DFT results

| compound | space group | system | method | remark | result |
|---|---|---|---|---|---|
| B4 ZnO | - | O-site B (B_O), charge +3, B relaxed off the site, like an interstitial beside a vacancy | DFT-HSE06 | from a small supercell, whose images affect the defect strongly; the force constants are rough | stretching force constant between B and O (the nearest O among the neighbors of B and of its starting site) 23.4 eV/Å²; stretching force constant between B and O (the 2nd to 3rd nearest O among the neighbors of B and of its starting site) 20.2 eV/Å²; stretching force constant between B and Zn (the nearest Zn among the neighbors of B and of its starting site) 5.4 eV/Å²; stretching force constant between B and Zn (the 2nd nearest Zn among the neighbors of B and of its starting site) 2.1 eV/Å²; stretching force constant between B and Zn (the 3rd to 4th nearest Zn among the neighbors of B and of its starting site) 1.9 eV/Å²; stretching force constant between B and Zn (the 5th nearest Zn among the neighbors of B and of its starting site) 0.7 eV/Å² |
| amorphous In-Zn-O with In:Zn = 5:1 | - | O atom (bonded to 4 In; to 3 In without the defect; 3.94 Å from the defect) at an O vacancy (charge +2; the missing O was bonded to 4 In; nearest metals In at 2.1 Å, In at 2.4 Å, In at 2.6 Å, In at 3.1 Å and In at 3.1 Å) | DFT-r2SCAN | not checked against measurements; a learned potential made the glass; without the cell's charged background, about 0.2 eV higher per unit of positive charge; with the core hole its sign may differ | initial-state O 1s binding-energy shift (relative to its element's mean in the defect-free film) -0.15 eV; initial-state O 1s binding-energy shift (relative to the same atom without the defect) 0.36 eV |
| diamond (C) | - | O interstitial (O_i), neutral | r²SCAN + T-matrix | not checked against measurements; rough, as an atom is too loosely held to be harmonic | lowest resonant phonon-scattering frequency (sharp or broad, from the scattering phase shifts) 3.6 THz |
| pristine (010) facet of β-phase Ga2O3 | - | C atom (bonded to 3 H and C; one of 2 alike) of intact adsorbed iPrOH, coverage 0.73 per nm² | HSE06 ΔSCF on r²SCAN+rVV10 geometries | not checked against measurements; the surface is metastable, as it has a lower form | core-level C 1s binding-energy shift (relative to C bonded to 3 H and C in gaseous iPrOH, a mean over 2 such atoms) 0.11 eV |
| HfO2 | Pca21, #29 | vacancy–Sc defect pair (V_O–Sc_Hf), charge +2, spin 1/2, on the O site with 3 Hf at a mean 2.10 Å, about C1 symmetry, nucleus: O with 2 Hf at 2.15 to 2.24 Å and 1 Sc at 2.26 Å, with the most spin | DFT-HSE06 | the electron may be partly the host's own | principal ¹⁷O hyperfine value (smallest in size) 71.9 MHz; principal ¹⁷O hyperfine value (middle in size) 73.1 MHz; principal ¹⁷O hyperfine value (largest in size) -291 MHz; core-polarization part of the isotropic ¹⁷O hyperfine coupling 104 MHz |
| Al(CH2CHCH2)(C2H5)2 adsorbed on Al-terminated NiAl(100) | - | - | rev-vdW-DF2 | this method missed its lab check on binding energies; some starts fell apart, so it may be short-lived | harmonic free energy of adsorption at 10 Pa (200 °C) -1.29 eV; harmonic free energy of adsorption at 10 Pa (300 °C) -0.97 eV; harmonic free energy of adsorption at 10 Pa (400 °C) -0.65 eV |
| the aqueous cleavage of the Ge-O bond of Ge(OH)3-OSiH3 (a cluster model of SiGe's oxide) by acid hydrolysis with H3O⁺ | - | 1 further explicit water, etchant at 1 mol/L, associative path | LC-ωPBE-D3(BJ)/SMD//B3LYP-D4 | this method missed its lab check; in ωB97M-V/SMD it lies below a neighboring minimum, so is no barrier from that side; with so few waters the separated reactants lie too high, so the etchant seems too reactive | Gibbs energy of the first transition state relative to the separated reactants (Ge-O forms and H transfer, 25 °C) 55.3 kJ/mol; Gibbs energy of the second transition state relative to the separated reactants (H transfer, 25 °C) 52.6 kJ/mol |
| amorphous In-Ga-Zn-O (In:Ga:Zn = 1:1:2) | - | Ga atom (bonded to 4 O; 3.35 Å from the defect) at an O vacancy (charge 0; the missing O was bonded to 2 In and 1 Ga; nearest metals Ga at 1.5 Å, In at 1.7 Å, In at 2.2 Å, Ga at 3.3 Å and Ga at 3.5 Å) | DFT-r2SCAN | such values missed their lab check; a learned potential made the glass | quadrupole coupling C_Q of ⁷¹Ga 24.0 MHz; field-gradient asymmetry η 0.23 |
| AlN(0001):H | - | reaction GaH(g) → GaH* (adsorption of a growth species), H on three top atoms in four, 1.00 nm² cell | ωB97M-V//r²SCAN+rVV10 | not checked against measurements | adsorption energy (negative if bound) -2.61 eV |
| rock salt Al0.67Sc0.33N with As on 2.08% of the anion sites | - | stress-free, one quasi-random Al32Sc16N47As cell | DFT-PBEsol | the same calculation in r2SCAN+rVV10 missed its lab check | energy relative to the wurtzite phase 84.4 meV per formula unit |
| Ti2CN | I41/amd, #141 | N-site Fe (Fe_N), an ordered alloy | DFT-r2SCAN | - | Bader charge of Fe -0.63 e; magnetic moment of Fe 0 μB; relaxation volume 10.7 Å³; shortest Fe-Ti distance 2.05 Å; shortest Fe-C distance 2.15 Å; shortest Fe-N distance 2.32 Å |
| atomic H adsorbed on Si-terminated NbSi2(10-12) precovered with 9.8 Si per nm² | - | 1.53 nm² cell | rev-vdW-DF2 | - | net Bader charge on the adsorbate -0.62 e; work function change on adsorption -0.03 eV; highest harmonic wavenumber of the adsorbate 2035 cm-1 |
| Ir(111)-(2×2)-O (fcc hollow, 1/4 ML) | - | band of the bend of OH bonded to two Ir (mixed with the bend of CH bonded to two C and Ru; the lower in wavenumber of 2 such; one mode per cell) at the reacting site after the step RuCp2 → C10H9Ru* + H* (RuCp2 dissociates at a C-H bond of a ring), 1.0 nm² cell | r²SCAN+rVV10 | such values missed their lab check in r2SCAN+rVV10; the product may have lower forms | harmonic wavenumber 790 cm-1; harmonic wavenumber with D in place of H 591 cm-1 |
| hydrogenated amorphous silicon carbonitride (SiCN:H) with 21% H (modelled as Si46N32C26H28) | - | reaction Si-H + HCl → Si-Cl + H2 of one molecule with one Si-H bond, at one 1.49 Å bond picked for a low transition state, with the attacked Si bonded to 1 H and 3 C, and the leaving H to 1 Si | r²SCAN+rVV10 | this method missed its lab check on reaction energies; the glass is a bond-switching model; this glass's gap and easiest reactions may be those of defects | reaction energy (from the free gas and the empty glass, with the by-product removed to the gas, negative if favourable) -1.02 eV |
| vapor-phase conversion of Hf(CH3O)4 and SiH2Cl2 into Hf(CH3O)3Cl and SiH2ClOCH3 by exchange of ligands | - | - | ωB97X-D3(BJ) | - | reaction entropy at 298 K and 1 bar 10.3 J/(mol K); zero-point contribution to the reaction enthalpy 4.1 kJ/mol |
| second transition state in the aqueous cleavage of the Si-Si bond of SiF3-Si(SiH3)(GeH3)2 (a cluster model of SiGe) by OH⁻ | - | 3 further explicit waters, etchant at 1 mol/L, associative path; at this point: Si-Si breaks | B3LYP-D4/C-PCM | - | Si-Si distance (bond to the leaving group) 3.151 Å; magnitude of the imaginary frequency 73 cm-1 |
| α-quartz SiO2 | P3221 | Al on Si's site next to Ga on Si's site, in its lowest form at each charge | DFT-HSE06 | the supercell may bias an open shell's anisotropy; not checked against measurements | change in formation energy at a hydrostatic volume change of -1.5% (charge -1, Fermi level at the valence band top) 58 meV; change in formation energy at a hydrostatic volume change of +1.5% (charge -1, Fermi level at the valence band top) -58 meV; change in formation energy at -2% biaxial strain in the (001) plane (charge -1, Fermi level at the valence band top) 156 meV; change in formation energy at +2% biaxial strain in the (001) plane (charge -1, Fermi level at the valence band top) -178 meV; change in formation energy at -1% strain under uniaxial stress along [100] in the most favourable orientation (charge -1, Fermi level at the valence band top) 31 meV; change in formation energy at +1% strain under uniaxial stress along [100] in the most favourable orientation (charge -1, Fermi level at the valence band top) -67 meV |
| the reactant complex of the gas-phase protolysis WBr2F3 + HF → WBrF4 + HBr | - | doublet | ωB97M-V//ωB97X-D3(BJ) | not checked against measurements; strong spin-orbit coupling is left out | enthalpy at 298 K relative to the separated reactants -47.9 kJ/mol |
| an adlayer of cod on Al/Cu-terminated θ-CuAl2(101) | - | 1.41 nm² cell, cod: 1,5-cyclooctadiene | rev-vdW-DF2 | not checked against measurements | mean adsorption energy per adsorbate (negative if bound) (0.7 per nm²) -0.58 eV; mean adsorption energy per adsorbate (negative if bound) (1.4 per nm²) -0.62 eV; mean adsorption energy per adsorbate (negative if bound) (2.1 per nm²) -0.67 eV; mean adsorption energy per adsorbate (negative if bound) (2.8 per nm²) -0.66 eV; mean adsorption energy per adsorbate (negative if bound) (3.6 per nm²) -0.42 eV |
| F adatom on freestanding 1L-WS2 (2H, biaxial strain ε = +2%) | - | - | r²SCAN+rVV10+SOC | such values missed their lab check | transition level above valence band (+1/0) 0.28 eV; transition level below conduction band (+1/0) 1.15 eV; transition level relative to the vacuum level (+1/0) -5.51 eV; transition level above valence band (0/-1) 0.88 eV; transition level below conduction band (0/-1) 0.54 eV; transition level relative to the vacuum level (0/-1) -4.91 eV |
| the aqueous cleavage of the Si-C bond of Si(OH)2F-CH2SiH3 (a cluster model of SiC or SiCO) by two HF | - | 3 further explicit waters, etchant at 1 mol/L, its parts already together, associative path | LC-ωPBE-D3(BJ)/SMD//B3LYP-D4 | this method missed its lab check; the change with temperature is unreliable; B3LYP-D4 and ωB97M-V disagree, so the saddle may be misplaced | log10 of the Eyring rate per bond in s⁻¹ (80 °C, 1 mol/L of preassociated etchant) -10.2 |
| TiSi2 | Cmcm | free-standing 0.78 nm diameter [100] nanowire, 12 atoms per repeat, as Ti4Si8 | RPBE on rescaled r²SCAN geometries | this method missed its lab check on elements' work functions | work function 4.01 eV |
| gas-phase reaction SiHCl2OH + H2O → SiHCl(OH)2 + HCl | - | - | PBE0-D3(BJ)//ωB97X-D3(BJ) | the same calculation in ωB97M-V missed its lab check on activation energies; part of the path wasn't followed, so the barrier may be higher | activation enthalpy at 298 K (from separated reactants, singlet path) 47.2 kJ/mol |
| shorted parallel-plate capacitor made of (0001)-oriented WZ Al0.67Sc0.33N and (111)-oriented, titanium-terminated TiN electrodes | - | 8 cation planes thick, ordered alloy with zigzag chains of the rarer cation, rock-salt TiN strained to fit the film, abrupt single-domain model, with Ta in place of the metal of the electrode's first plane at its top interface, polarized toward the top interface, planes counted from the interface that the polarization points away from | r²SCAN+rVV10 | not checked against measurements; the electrode is strained by up to 5.6% | density of states at the Fermi level in cation plane 1 0.090 per eV per cation; density of states at the Fermi level in cation plane 2 0.011 per eV per cation; density of states at the Fermi level in cation plane 3 0.0015 per eV per cation; density of states at the Fermi level in cation plane 4 0.00018 per eV per cation; density of states at the Fermi level in cation plane 5 0.00017 per eV per cation; density of states at the Fermi level in cation plane 6 0.00073 per eV per cation |